Simulation summary

[MS-B86bl] K₂H₂SSe (P1̄): direction-averaged hole mass mh (harmonic mean) = 1.340 m_0